First-principles data

SnNbF6 [P42/nmc] by r2SCAN+rVV10 -> net magnetic moment 0.00 μB per atom